First-principles data

## gaseous WHBr3
ωB97M-V//PBE0-D3(BJ) results
electronic ground-state spin multiplicity: 3

## an O vacancy with added 2 H near the interface of amorphous Al2O3 on amorphous InGaZn4O7, 6.4 Å into the amorphous InGaZn4O7 from interface 1
HSE06 results
remark: one site in one model; the passivant doesn't stay bonded at the defect; this method missed its lab check
Fermi contact coupling of 115In at the atom carrying the most spin, charge state +3: 4468.4 MHz

## m-HfO2, Ti_i defect, charge +3, spin 1/2, about C1 symmetry, nucleus: Hf with 7 O at 1.99 to 2.34 Å and 1 Ti at 2.57 Å, 2.57 Å from the atom with the most spin
HSE06 results
net unpaired spin inside the atomic Voronoi polyhedron: 0.059 electrons
integrated p spin density inside the atomic PAW sphere: 0.003 electrons
integrated d spin density inside the atomic PAW sphere: 0.048 electrons

## OH-terminated amorphous SiO2 (4.1 OH nm⁻²), reaction O-[C5H13O2Si]* + MoO2Cl2 → O-MoOCl2(O[C5H13O2Si])* at a full inhibitor layer of trimethoxy(propyl)silane (bound by Si(nPr)(OMe)3 + H* → SiC5H13O2* + CH4O; 2.8 per nm²), less one molecule per cell,, 1.45 nm² supercell
ωB97M-V//r2SCAN+rVV10 results
remark: not checked against measurements; from a constrained structure, not a true saddle; one patch of a glass that a learned potential made; the slab has a lower form; the true top may be higher
TS energy relative to separated reactants: 0.39 eV
activation energy E_a referenced to the adsorbed state: 1.24 eV

## P at the Cu(111)/3C-SiC(111) coincidence interface with Si-terminated SiC, ground-state solute site, one solute per 0.72 nm² of interface, lattice-matched at 13:9 surface cells with a 13.9° twist, SiC strained by -1.4% and -1.4%
r2SCAN results
remark: an idealized interface, with no sites tried inside the SiC
smallest P-Si spacing around the P solute: 2.32 Å
smallest P-Cu spacing around the P solute: 2.51 Å
Bader charge on the P solute atom: -0.96 e
Hirshfeld spin moment of the P solute: 0.00 μ_B
Voronoi volume of the P solute: 12.2 Å^3

## amorphous InGaZnO4, Zn atom (bonded to 4 O; 3.27 Å from the defect) at an O vacancy (charge +2; the missing O was bonded to 1 In and 3 Zn; nearest metals Zn at 2.2 Å, In at 2.2 Å, Zn at 2.4 Å, Zn at 2.5 Å and Zn at 3.3 Å)
r2SCAN results
remark: such values missed their lab check; a learned potential made the glass
⁶⁷Zn quadrupole coupling C_Q (eQV_zz/h): 10.0 MHz
quadrupolar asymmetry parameter η_Q: 0.88

## isolated system of one neutral xenon atom and one neutral cesium atom, lowest-energy electronic solution found
scalar-relativistic r2SCAN results
splitting between the two lowest-energy electron configurations found (R = 1.2 Å): 0.21 eV
splitting between the two lowest-energy electron configurations found (R = 1.3 Å): 0.09 eV
splitting between the two lowest-energy electron configurations found (R = 1.4 Å): 0.67 eV
splitting between the two lowest-energy electron configurations found (R = 1.5 Å): 0.93 eV
splitting between the two lowest-energy electron configurations found (R = 1.6 Å): 0.25 eV

## W (space group Im-3m, #229), free-standing (100) nanofilm (thickness 0.48 nm), thickness 3 ML, temperature 300 K, current direction [001]
RPBE on rescaled r2SCAN geometries results
remark: not checked against measurements; functionals differ widely on its moments
ballistic-limit G/W (chemical potential shift Δμ = -0.2 eV): 9.18 G₀/nm
ballistic-limit G/W (chemical potential shift Δμ = -0.1 eV): 10.5 G₀/nm
ballistic-limit G/W (chemical potential shift Δμ = +0.1 eV): 11.3 G₀/nm
ballistic-limit G/W (chemical potential shift Δμ = +0.2 eV): 11.5 G₀/nm